Computed values

1. InGa5N6 [P31m], (10-10) surface, 9.7 Å film: PBEsol calculated band gap 1.5 eV
2. InBiC₃N₆ [R3c], Sn incorporated on the Bi sublattice (Sn(Bi)), 1 in 4: PBE+D3 calculated widest gap near the Fermi level 1.319 eV, calculated gap between filled and empty levels 0.120 eV
3. TaSiC2 [P63mc], (10-10) surface, 13.9 Å film: PBE surface energy 1.5 J/m²
4. WGeSi [Cmcm], Sn incorporated on the Si sublattice (Sn(Si)), 1 in 12: PBE density of states within about 0.4 eV of the Fermi level 0.215 states/eV per atom
5. intermetallic RhAl₃ [P4/mmm], (110) facet, 8.0 Å film: PBEsol surface energy 1.7 J/m²
6. B2 ScAl [Pm3̄m], (110) facet, 16.6 Å film: WC work function 3.7 eV
7. ordered YTa₀.₅Nb₀.₅O₄ [P2], neutral vacancy on the O sublattice (V(O)) (site 3 of 4), 24-atom cell: PBE0 calculated widest gap near the Fermi level 3.264 eV, calculated gap between filled and empty levels 2.424 eV
8. CuAu-ordered Ga₀.₅Al₀.₅As, P incorporated on the As sublattice (P(As)), 1 in 16: revPBE+D3 (remark: doubtful: it includes the strain energy of another functional's geometry) substitution energy -0.2 eV